r2SCAN+D4 run on LiBr in #139, H_i^{0}, +2% biaxial strain in the (001) plane, 32-atom supercell finished: total magnetic moment per cell = 1 μ_B, largest local magnetic moment (spin contribution) = 0.328 μ_B
WC run on InGa2Al3P6 in #157, Va_Al^{0}, 36-atom host supercell finished: total magnetic moment per cell = 1.074 μ_B, largest local magnetic moment (spin contribution) = 0.128 μ_B
PBE run on CdInAlO4 in #160, Ag_Cd, 1-in-4 replacement finished: total magnetic moment per cell = 1 μ_B, largest local magnetic moment (spin contribution) = 0.301 μ_B
PBE run on ordered Ga0.5Al1.5O3 in #146, Sn_Ga, 1-in-4 replacement finished: total magnetic moment per cell = 1 μ_B, largest local magnetic moment (spin contribution) = 0.735 μ_B
r2SCAN run on ordered Cd0.5Zn0.5O in #8, Va_Zn^{0}, biaxially strained by +3% in the (10-10) plane (ordered-cell indices), supercell of 36 atoms finished: total magnetic moment per cell = 1.926 μ_B, largest local magnetic moment (spin contribution) = 0.291 μ_B
HSE06 run on PbSi3C4 in Pmm2, neutral Pb vacancy, 32-atom cell finished: total magnetic moment per cell = 1.999 μ_B, largest local magnetic moment (spin contribution) = 0.380 μ_B
TPSS run on V3Al in Pm-3n, Cd substituting for Al, 1 in 8 (remark: doubtful) finished: total magnetic moment per cell = 0.032 μ_B
r2SCAN+D3(BJ) run on Hf2SnSe6 in #164, N_Se (site 1 of 3), 1-in-24 replacement (remark: doubtful) finished: total magnetic moment per cell = 0.335 μ_B, largest local magnetic moment (spin contribution) = 0.062 μ_B
r2SCAN run on cubic perovskite SrZrO3, N_O, doped with 16.7% nitrogen finished: total magnetic moment per cell = 1 μ_B, largest local magnetic moment (spin contribution) = 0.545 μ_B
PBEsol run on ordered Sn0.5Ge0.5Se2 in #82, Al_Sn, doped with 12.5% aluminum (remark: doubtful: the moment doesn't fit the electron count, so bands are partly filled on this k-mesh) finished: total magnetic moment per cell = 0.602 μ_B, largest local magnetic moment (spin contribution) = 0.020 μ_B
PBEsol run on YInScAlO6 in R3, Si substituting for Al, 1 in 4 (remark: doubtful) finished: total magnetic moment per cell = 0.366 μ_B, largest local magnetic moment (spin contribution) = 0.013 μ_B
HSE06 run on Ga4Se3S in P3m1, Ge substituting for Ga (site 3 of 4), under -2.4% of biaxial strain in the (0001) plane, 1 in 16 (remark: doubtful) finished: total magnetic moment per cell = 0.500 μ_B, largest local magnetic moment (spin contribution) = 0.018 μ_B
LDA run on ordered W0.5Mo0.5S1.5Se0.5 in #156, P_S (site 3 of 3), doped with 16.7% phosphorus (remark: doubtful) finished: total magnetic moment per cell = 0.222 μ_B, largest local magnetic moment (spin contribution) = 0.062 μ_B
PBE+D3(BJ) run on wurtzite InP in P63mc, Ge substituting for In, 1 in 18 (remark: doubtful) finished: total magnetic moment per cell = 0.000 μ_B, largest local magnetic moment (spin contribution) = 0.000 μ_B
LDA run on ordered AlP0.2As0.8 in #8, Va_As^{0} (site 1 of 4), 30-atom host supercell (remark: doubtful) finished: total magnetic moment per cell = 0.317 μ_B, largest local magnetic moment (spin contribution) = 0.026 μ_B
rev-vdW-DF2 run on ordered W0.5Mo0.5Te2 in #164, substitutional vanadium impurity at the molybdenum site, 1-in-6 replacement (remark: doubtful: the moment doesn't fit the electron count, so bands are partly filled on this k-mesh) finished: total magnetic moment per cell = 0.577 μ_B, largest local magnetic moment (spin contribution) = 0.270 μ_B